Calculated properties

Within G₀W₀@r²SCAN (with r²SCAN's spin-orbit coupling added), Pb2O3 (space group R3c) is found to have a calculated G0W0+SOC direct band gap of 1.95 eV and a calculated difference between the direct and fundamental band gaps (G0W0+SOC) of 0.51 eV.

Within G₀W₀@r²SCAN (with r²SCAN's spin-orbit coupling added), Na2Sn3O7 (space group #2) is found to have a calculated G0W0+SOC direct band gap of 4.89 eV and a calculated difference between the direct and fundamental band gaps (G0W0+SOC) of 0.14 eV.

Within G₀W₀@r²SCAN (with r²SCAN's spin-orbit coupling added), Cs2BeSiTe2Se2 (space group #5) is found to have a calculated G0W0+SOC direct band gap of 3.69 eV and a calculated difference between the direct and fundamental band gaps (G0W0+SOC) of 0.10 eV.

ordered Mg0.5Zn0.5As2 (space group #22) was studied in G₀W₀@r²SCAN (with r²SCAN's spin-orbit coupling added), where its calculated G0W0+SOC direct band gap equals 1.90 eV and its calculated difference between the direct and fundamental band gaps (G0W0+SOC) equals 0.00 eV.

Within G₀W₀@r²SCAN (with r²SCAN's spin-orbit coupling added), Au2TeBr6 (space group R-3) is found to have a calculated G0W0+SOC direct band gap of 2.30 eV and a calculated difference between the direct and fundamental band gaps (G0W0+SOC) of 0.10 eV.

Within G₀W₀@r²SCAN (with r²SCAN's spin-orbit coupling added), Cd3SiO5 (space group R3m) is found to have a calculated G0W0+SOC direct band gap of 2.09 eV and a calculated difference between the direct and fundamental band gaps (G0W0+SOC) of 0.23 eV.

Within G₀W₀@r²SCAN (with r²SCAN's spin-orbit coupling added), CaY2HfSe6 (space group C2/m) is found to have a calculated G0W0+SOC direct band gap of 3.09 eV and a calculated difference between the direct and fundamental band gaps (G0W0+SOC) of 0.61 eV.

Within G₀W₀@r²SCAN (with r²SCAN's spin-orbit coupling added), CaCdS2 (space group #166) is found to have a calculated G0W0+SOC direct band gap of 4.04 eV and a calculated difference between the direct and fundamental band gaps (G0W0+SOC) of 0.23 eV.

SrAgTeF (space group #129) was studied in G₀W₀@r²SCAN (with r²SCAN's spin-orbit coupling added), where its calculated G0W0+SOC direct band gap equals 2.45 eV and its calculated difference between the direct and fundamental band gaps (G0W0+SOC) equals 0.00 eV.

Be2Si2C3 (space group #137) was studied in G₀W₀@r²SCAN, where its calculated G0W0+SOC direct band gap equals 2.08 eV and its calculated difference between the direct and fundamental band gaps (G0W0+SOC) equals 0.15 eV.

Within G₀W₀@r²SCAN (with r²SCAN's spin-orbit coupling added), BiGaHf2Ti4O16 (space group #3) is found to have a calculated G0W0+SOC direct band gap of 3.46 eV and a calculated difference between the direct and fundamental band gaps (G0W0+SOC) of 0.16 eV.

Within G₀W₀@r²SCAN (with r²SCAN's spin-orbit coupling added), Sc2O2Te (space group #139) is found to have a calculated G0W0+SOC direct band gap of 2.90 eV and a calculated difference between the direct and fundamental band gaps (G0W0+SOC) of 1.85 eV.

Within G₀W₀@r²SCAN (with r²SCAN's spin-orbit coupling added), HgAl2S4 (space group Fd-3m) is found to have a calculated G0W0+SOC direct band gap of 2.71 eV and a calculated difference between the direct and fundamental band gaps (G0W0+SOC) of 0.00 eV.

Within G₀W₀@r²SCAN (with r²SCAN's spin-orbit coupling added), ZnBe3Te4 (space group #215) is found to have a calculated G0W0+SOC direct band gap of 2.88 eV and a calculated difference between the direct and fundamental band gaps (G0W0+SOC) of 0.00 eV.

KAlTe2 (space group #122) was studied in G₀W₀@r²SCAN (with r²SCAN's spin-orbit coupling added), where its calculated G0W0+SOC direct band gap equals 3.47 eV and its calculated difference between the direct and fundamental band gaps (G0W0+SOC) equals 0.00 eV.

Within G₀W₀@r²SCAN (with r²SCAN's spin-orbit coupling added), SrBiMgSbO6 (space group #146) is found to have a calculated G0W0+SOC direct band gap of 4.55 eV and a calculated difference between the direct and fundamental band gaps (G0W0+SOC) of 0.09 eV.